Simulation summary

When neutral Ni<sub>Pd</sub> in Ni<sub>4</sub>PdW [#216] (24-site supercell) is calculated with DFT-r2SCAN, the density of states within about 0.4 eV of the Fermi energy is 0.816 states/eV per atom.

We ran PBEsol+DMFT on Mn substituting for Cu in Na5CuO2S [P4/mmm] (1 in 4) and found that its maximum dynamically screened moment of a d shell in the paramagnetic state is 4.256 μ_B and its highest instantaneous on-site magnetic moment of the d electrons is 4.330 μ_B.

We ran DFT-r2SCAN on a (001)-oriented surface of In<sub>2</sub>IrO<sub>6</sub> [#136] (9.8 Å slab) and found that its electron affinity χ is 4.68 eV.

When ScFe2CP [Cmcm] is calculated with PBEsol+DMFT, the maximum dynamically screened moment of a d shell in the paramagnetic state is 0.172 μ_B and the highest instantaneous on-site magnetic moment of the d electrons is 1.687 μ_B.